First-principles data

We ran DFT (PBEsol) on the (11-20) surface of ScCuSe2 (space group P3m1) (3.9 Å film) and found that its ionization potential is 5.2 eV.

We ran r2SCAN+D4 on the (11-20) surface of Ga3AlP3Sb (space group R3m) (6.0 Å film) (remark: doubtful: it includes the strain energy of another functional's geometry) and found that its surface energy σ is 0.9 J/m^2.

When Ca₂C₃ (space group Pnnm) is calculated with PET-MAD-S 1.6 (machine-learned potential), the E_f is -0.3 eV atom⁻¹.

We ran HSE06 hybrid DFT on Ag incorporated on the Au sublattice (Ag_Au) (12-fold site) in MgAu₅Al (space group P4/mmm) (sublattice concentration 1/20) and found that its substitution energy is 0.2 eV.

We ran r2SCAN meta-GGA on the (010) surface of K2Ag2GeSe4 (space group Fddd) (6.8 Å film) and found that its surface energy σ is 0.3 J/m^2.

We ran r2SCAN+SOC on Ca₂RuCuZn₆ (space group C2/m) (remark: doubtful: it includes the strain energy of another functional's geometry) and found that its E_f is -0.1 eV atom⁻¹.

We ran r2SCAN+rVV10 on a neutral vacant W site (Va_W) in TaW₂MoSe₈ (space group P-6m2) (calculated in a cell of 36 atoms) and found that its average outward movement of the atoms coordinating the defect site is 0.032 Å and its largest atomic shift in the host crystal is 0.066 Å.

We ran r2SCAN meta-GGA on a neutral In-on-vanadium antisite (In_V) (3-fold site) in V₃InC₂ (space group P6₃/mmc) (48-atom host supercell, chemical potentials taken from the elemental phases) and found that its ΔE_f is 3.6 eV.

We ran HSE06+D3(BJ) on a sheet of Nb3Se2 (space group I4/mmm) (1 layer) and found that its calculated E_g is 0.0 eV.

When ordered LaCo₂Si₀.₅Ge₀.₅N (space group Amm2) is calculated with PBEsol+DMFT, the largest screened d-shell local moment in the paramagnetic phase is 0.436 Bohr magnetons, the largest instantaneous d-shell magnetic moment is 1.530 Bohr magnetons and the mass enhancement factor is 1.656.

When S incorporated on the O sublattice (S_O) (site 3 of 3) in La₃BiO₃ (space group C2/m) (8.33% S doping) is calculated with GW (G0W0 from r2SCAN), the calculated widest gap in the density of states around E_F is 1.375 eV and the calculated energy separation between the highest filled and lowest empty states is 1.375 eV.

When a neutral As-on-Ga antisite (site 5 of 5) in Ga5AlN5As (space group Cm) (36-atom cell) is calculated with r2SCAN meta-GGA, the average outward movement of the atoms coordinating the defect site is 0.197 Å and the largest atomic shift in the host crystal is 0.857 Å.

We ran r2SCAN meta-GGA on Pb incorporated on the In sublattice (Pb_In) in Mg₉InSn₂ (space group P4/mmm) (sublattice concentration 1/4) and found that its DOS within ~0.4 eV of E_F is 0.361 states/eV per atom.

When Ga₁₈TeSe₁₁S₆ (space group P31m) is calculated with GW (G0W0 from r2SCAN), the calculated widest gap in the density of states around E_F is 2.157 eV and the calculated energy separation between the highest filled and lowest empty states is 2.157 eV.

We ran HISS on Gd substituting for Y in scheelite-type YVO4 (space group I41/a) (1 in 4) and found that its calculated widest gap in the density of states around E_F is 5.369 eV, its calculated energy separation between the highest filled and lowest empty states is 5.369 eV, its net magnetic moment of the simulation cell (spin only) is 7 Bohr magnetons and its largest on-site spin moment is 6.949 Bohr magnetons. When undoped YVO4 (I41/amd) is measured, the band gap is 3.7 eV (host lattice of activated phosphor).

When YCuSi (11-20) (space group P6₃/mmc) (10.2 Å thick) is calculated with HSE06 hybrid DFT, the calculated E_g is 0.0 eV.

We ran HISS+SOC on CsSnFBr₂ (010) (space group P2₁/m) (10.9 Å thick) and found that its calculated E_g is 3.3 eV.

We ran SOGGA11 on Pb₄O₇Br (space group C2/m) (large pair separation) and found that its calculated energy separation between the highest filled and lowest empty states is 0.131 eV.

When the (11-20) surface of BaIr2PdGa4 (space group R-3m) (6.4 Å film) is calculated with BEEF-vdW (remark: doubtful: it includes the strain energy of another functional's geometry), the surface energy σ is 1.0 J/m^2.

When CaCuBi (space group F-43m) is calculated with PET-MAD-S 1.6 (machine-learned potential), the G_VRH is 29.68 GPa, the Hill Young's modulus E_H is 74.09 GPa, the elastic stiffness constant C11 is 94.35 GPa, the elastic stiffness constant C12 is 26.37 GPa, the elastic stiffness constant C44 is 27.11 GPa and the Poisson's ratio (Voigt–Reuss–Hill average) is 0.248.

We ran DFT-LDA on the (001) surface of NaCdSbS3 (space group C2/c) (16.5 Å film) and found that its electron affinity (EA) is 3.1 eV.

When Al incorporated on the Ga sublattice (Al_Ga) (site 1 of 2) in AgGa₂Se₄ (space group I-4) (sublattice concentration 1/10) is calculated with DFT (PBEsol), the DOS within ~0.4 eV of E_F is 0.633 states/eV per atom.

When Cd incorporated on the Ga sublattice (Cd_Ga) in ScZnGaO₄ (space group Imma) (sublattice concentration 1/4) is calculated with DFT-LDA (remark: doubtful: it includes the strain energy of another functional's geometry), the substitution energy is 4.0 eV.

We ran HSE06 hybrid DFT on a neutral vacant Br site (Va_Br) (next to 1 Ca and 2 Pb) in a sheet of Ca₂PbBr₆ (calculated in a cell of 27 atoms) (remark: doubtful) and found that its ionization potential is 5.2 eV.